First-principles data

PrFeSi2 in Cmcm by DFT (r2SCAN) → elastic constant (C11) 179 GPa, elastic constant (C12) 56.6 GPa, elastic constant (C13) 61.9 GPa, elastic constant (C22) 178 GPa, elastic constant (C23) 73.4 GPa, elastic constant (C33) 179 GPa
Sr3CrN4 in Pmn21 by DFT (r2SCAN) (remark: elastically unstable) → elastic constant (C44) 37.5 GPa, elastic constant (C55) 38.6 GPa, elastic constant (C66) -37.2 GPa
La2YAu2 in P4/mbm by DFT (r2SCAN) → elastic constant (C11) 79.4 GPa, elastic constant (C12) 65.3 GPa, elastic constant (C13) 50.9 GPa, elastic constant (C33) 90.1 GPa, elastic constant (C44) 19.9 GPa, elastic constant (C66) 22.1 GPa
LaMg5Ni2 in Immm by DFT (r2SCAN) → elastic constant (C44) 18.3 GPa, elastic constant (C55) 15.7 GPa, elastic constant (C66) 44.2 GPa
GaSnAsO6 in P-31c by DFT (r2SCAN) → elastic constant (C11) 404 GPa, elastic constant (C12) 164 GPa, elastic constant (C13) 142 GPa, elastic constant (C33) 316 GPa, elastic constant (C44) 137 GPa, elastic constant (C15) 17.8 GPa
BaPt3 in R-3m by DFT (r2SCAN) → elastic constant (C11) 268 GPa, elastic constant (C12) 82.6 GPa, elastic constant (C13) 8.3 GPa, elastic constant (C33) 133 GPa, elastic constant (C44) 4.4 GPa, elastic constant (C14) 3.4 GPa
Ba2OSe in Pmn21 by r2SCAN+rVV10 → elastic constant (C11) 88.5 GPa, elastic constant (C12) 32.1 GPa, elastic constant (C13) 28.1 GPa, elastic constant (C22) 80.8 GPa, elastic constant (C23) 37.7 GPa, elastic constant (C33) 73.7 GPa
Cu5Si in Cmmm by DFT (r2SCAN) → elastic constant (C44) 98.2 GPa, elastic constant (C55) 76.3 GPa, elastic constant (C66) 96.2 GPa
PdSb2S4 in P21/c by r2SCAN+rVV10 → elastic constant (C11) 30.9 GPa, elastic constant (C12) 17.1 GPa, elastic constant (C13) 26.3 GPa, elastic constant (C22) 85.8 GPa, elastic constant (C23) 30.9 GPa, elastic constant (C33) 88.1 GPa
La2Al4O9 in Pbam by DFT (r2SCAN) → elastic constant (C11) 242 GPa, elastic constant (C12) 101 GPa, elastic constant (C13) 76.5 GPa, elastic constant (C22) 216 GPa, elastic constant (C23) 74.2 GPa, elastic constant (C33) 262 GPa
C4H18B12 in C2/c by r2SCAN+rVV10 → elastic constant (C46) -1.6 GPa
Zr2Ta2C3 in C2/m by DFT (r2SCAN) → elastic constant (C46) -10.6 GPa
Ba2SrZn2P4 in C2/m by r2SCAN+rVV10 → elastic constant (C11) 106 GPa, elastic constant (C12) 35.8 GPa, elastic constant (C13) 26.1 GPa, elastic constant (C22) 98.4 GPa, elastic constant (C23) 40.1 GPa, elastic constant (C33) 96.2 GPa
CaBi6O4(PO4)4 in P-1 by DFT (r2SCAN) → elastic constant (C45) 9.2 GPa, elastic constant (C46) 3.1 GPa, elastic constant (C56) 6.8 GPa
Cu4AgAu in F-43m by DFT (r2SCAN) → elastic constant (C11) 191 GPa, elastic constant (C12) 120 GPa, elastic constant (C44) 52.3 GPa
K2SnP2O7 in P21/c by DFT (r2SCAN) → elastic constant (C46) 2.8 GPa